DFT results

According to r2SCAN+rVV10, Ti₂Fe₃Si [Immm, #71] has a ρ of 6.92 g/cm^3, an energy relative to competing phases of 77 meV atom⁻¹ and an E_coh of 5.32 eV atom⁻¹.

According to r2SCAN, zirconia [Pbca, #61] has a ρ of 5.77 g/cm^3, an energy relative to competing phases of -360 meV atom⁻¹ and an E_coh of 7.53 eV atom⁻¹. When ZrO2 (phase not stated) is measured, the density is 6.1 g/cm³ (ceramic, hot isostatically pressed) and the cohesive energy is 7.573 eV per atom (heats of formation).

At the r2SCAN level, MnFe₃Si₄ [Im3̄m, #229] shows a ρ of 6.81 g/cm^3, an energy relative to competing phases of 54 meV atom⁻¹, an E_coh of 4.74 eV atom⁻¹ and a DOS at EF of 0.42 per eV per atom.

According to r2SCAN+rVV10, sodium nitrate [Pnma, #62] has a ρ of 2.45 g/cm^3, an energy relative to competing phases of 23 meV atom⁻¹ and an E_coh of 3.92 eV atom⁻¹. In the lab, NaNO3 (R-3c) shows a density of 2.3 g/cm³ (298 K) and a cohesive energy of 1795.4 kJ/mol, or 3.7216 eV per atom (enthalpy of atomisation at 298.15 K).

According to r2SCAN, Ta₆In₃C₄ [R3m, #160] has a ρ of 12.70 g/cm^3, an energy relative to competing phases of 21 meV atom⁻¹, an E_coh of 7.09 eV atom⁻¹ and a DOS at EF of 0.32 per eV per atom.

At the PBEsol level, Ti₃Mo₂GeC₄ [P6₃/mmc, #194] shows a ρ of 6.85 g/cm^3, an energy relative to competing phases of 18 meV atom⁻¹ and a DOS at EF of 0.44 per eV per atom.

At the r2SCAN level, YZrRe₃Os [P6₃mc, #186] shows a ρ of 14.48 g/cm^3, an E_coh of 7.10 eV atom⁻¹ and a DOS at EF of 0.78 per eV per atom.

At the r2SCAN level, α-hafnium tungstate shows a ρ of 5.81 g/cm^3, an energy relative to competing phases of 40 meV atom⁻¹ and an E_coh of 6.77 eV atom⁻¹.

At the r2SCAN level, Ti5Cu4 [I4/mmm] shows a ρ of 6.30 g/cm^3, an energy relative to competing phases of 31 meV atom⁻¹, an E_coh of 4.44 eV atom⁻¹ and a DOS at EF of 0.88 per eV per atom.

At the r2SCAN level, Rh₄Zr₃Te₄ [I4̄2m, #121] shows a ρ of 8.02 g/cm^3, an energy relative to competing phases of -92 meV atom⁻¹ and an E_coh of 5.32 eV atom⁻¹.

According to r2SCAN+rVV10, Cr2HfO8 [P-1] has a ρ of 4.25 g/cm^3, an energy relative to competing phases of 8 meV atom⁻¹ and an E_coh of 5.66 eV atom⁻¹.

According to r2SCAN+rVV10, SrMnGe [P4/nmm, #129] has a ρ of 5.02 g/cm^3, an energy relative to competing phases of -62 meV atom⁻¹ and an E_coh of 3.74 eV atom⁻¹.

According to r2SCAN, Be3Ga2Si6O18 [P6/mcc] has a ρ of 2.98 g/cm^3, an energy relative to competing phases of 4 meV atom⁻¹ and an E_coh of 6.17 eV atom⁻¹.

At the r2SCAN level, AcNiGe [I4₁md, #109] shows a ρ of 8.69 g/cm^3, an energy relative to competing phases of -30 meV atom⁻¹, an E_coh of 4.70 eV atom⁻¹ and a DOS at EF of 0.74 per eV per atom.

At the r2SCAN+rVV10 level, In₂Ga₂V₂O₁₁ [P321, #150] shows a ρ of 5.01 g/cm^3, an energy relative to competing phases of 114 meV atom⁻¹ and an E_coh of 5.24 eV atom⁻¹.

At the r2SCAN+rVV10 level, yttrium(III) selenide [Pnma, #62] shows a ρ of 5.65 g/cm^3, an energy relative to competing phases of 6 meV atom⁻¹ and an E_coh of 5.54 eV atom⁻¹. When Y2Se3 (Fddd) is measured, the density is 5.13 g/cm³.